| Compound | Symmetry | Case | Method | Remark | Substitution energy [eV] |
|---|---|---|---|---|---|
| LiAg2Ga | Fm-3m | Cd substituting for Ag, 1 in 16 | DFT (PBEsol) | - | 0.21 |
| monoclinic WMo2S3Se3 | Cm | substitutional As on the Se site (next to 3 Mo), 1 in 9 | WC | doubtful: it includes the strain energy of another functional's geometry | 1.33 |
| tetragonal magnesium acetylide | I4/mmm | substitutional P on the C site, 1 in 16 | PET-OMat-S (machine-learned potential) | - | 1.29 |
| trigonal InGa3Al2N6 | P3m1 | substitutional Mn on the Al site (site 2 of 2), 1 in 6 | DFT (LDA) | doubtful: it includes the strain energy of another functional's geometry | 3.99 |
| Heusler LiPd2Ge | - | substitutional Co on the Pd site, 1 in 16 | PET-OMat-S (machine-learned potential) | - | 0.96 |
| orthorhombic Ti2NbMoAl12 | Pmmm | substitutional Ga on the Al site (site 5 of 6), 1 in 24 | PET-OMat-S (machine-learned potential) | - | -0.04 |
| trigonal ordered Ga0.375Al0.625P | P3m1 | substitutional S on the P site (next to 2 Al and 2 Ga), 1 in 16 | r2SCAN+D3(BJ) | doubtful: it includes the strain energy of another functional's geometry | 0.35 |
| trigonal Cd5HgS6 | P3m1 | substitutional P on the S site (site 1 of 6), 1 in 18 | DFT (PBEsol) | - | 2.37 |
| trigonal GeSi2C2Sn | P3m1 | substitutional B on the C site (next to 4 Si), 1 in 8 | DFT (LDA) | doubtful: it includes the strain energy of another functional's geometry | -0.95 |
| rhombohedral CdSnSb2 | R3m | substitutional Ga on the Cd site, 1 in 7 | DFT (PBEsol) | - | -0.32 |
| GeSi3O8 | P-4 | B substituting for Si (site 2 of 2), 1 in 6 | DFT (PBE) | doubtful: it includes the strain energy of another functional's geometry | 4.31 |
| Hf3S2Se2Te2 | - | substitutional P on the Te site in a sheet, 1 in 6 | MACE-MPA-0 (machine-learned potential) | - | 0.57 |